{"compound": "Mo2FeB2", "space_group": "P4/mbm", "method": "DFT-r2SCAN", "K0 [GPa]": 288}
{"compound": "hafnium zirconium nitride Hf12ZrN7", "space_group": "R-3", "system": "P in an interstitial position (P(i))", "method": "DFT-r2SCAN", "P–host binding energy for a single guest atom [eV]": 1.51, "relaxation volume of one P interstitial [Å^3]": 14.2, "Δμ_tot of the cell upon incorporation of a single P atom [μB]": 0.00}
{"compound": "zabuyelite (lithium carbonate)", "system": "(10-1)-oriented surface", "method": "r2SCAN+rVV10", "surface energy σ [J/m2]": 0.5}
{"compound": "SmCoGa5 intermetallic", "space_group": "P4/mmm", "method": "DFT-r2SCAN", "shear modulus G [GPa]": 62, "elastic modulus [GPa]": 153}